crystal, symmetry, system, theory, remark, E_form [eV]
Pt5S5Se3Te2, P3m1, "neutral Te vacancy (site 2 of 2), 45-atom cell, from the pure elements", r2SCAN+D3(BJ)-ATM, -, 1.46
Si2Sn, No. 10, "neutral hydrogen at an interstitial site (H_i), 24-atom cell, Si-rich", r2SCAN+rVV10, doubtful: it includes the strain energy of another functional's geometry, 1.18
Pd8SSi2, No. 2, "neutral missing palladium atom (v_Pd) (13-fold site), 33-atom cell, from the pure elements", vdW-DF2, doubtful: it includes the strain energy of another functional's geometry, -0.49
SV, No. 187, "neutral hydrogen at an interstitial site (H_i), 36-atom cell, S-rich", r2SCAN meta-GGA, -, 0.54
Ga3InS2Se2, No. 164, "neutral missing indium atom (v_In), 48-atom cell, from the pure elements", rVV10, -, 2.33
Ga5InP6, No. 3, "neutral missing phosphorus atom (v_P) (next to 3 Ga and 1 In), 24-atom cell, from the pure elements", MACE-MPA-0 (machine-learned potential), -, 2.26
GeO4Zn2, No. 148, "neutral missing germanium atom (v_Ge), 42-atom cell, from the pure elements", DFT (PBEsol), -, 9.42
InMg2N, No. 166, "neutral antisite magnesium on the indium sublattice (Mg_In), 28-atom cell, from the pure elements", SCAN, doubtful: it includes the strain energy of another functional's geometry, 0.14